First-principles data

Q: What does r2SCAN+rVV10 give for one HF molecule on free-standing monolayer 1H-MoS2 with a vacancy of one Mo and three of its S neighbours (cut from the upper face) (in its physisorption well on the upper side) (remark: the defect has reconstructed, with an atom moved to another site; the molecule can also react with the sheet)?
A: The minimum molecule–sheet distance d(H_mol–Mo_sheet) is 3.20 Å, the F–H internuclear separation within the guest molecule is 0.937 Å, the maximum atomic displacement Δr$_{max}$ within the membrane is 0.02 Å and the total magnetic moment μ$_{tot}$ (spin contribution) is 0.00 μ_B.